DFT results

Compound	Space group	Case	Functional	∫(ρ↑ − ρ↓) dV over the atom's Voronoi cell [electrons]
c-silicon	-	C_i–H_i center, charge 0, spin 1/2, about C1 symmetry, nucleus: Si with 4 Si at 2.37 to 2.44 Å, 3.34 Å from the atom with the most spin	r2SCAN on HSE06 geometries	0.036
4H-SiC	P63mc	interstitial Ta, 4H polytype, charge 0, spin 1/2, about C3v symmetry, nucleus: Si with 4 C at 1.86 to 1.88 Å, 4.98 Å from the atom with the most spin, mean of 3 alike	PBEsol on HSE06 geometries	0.004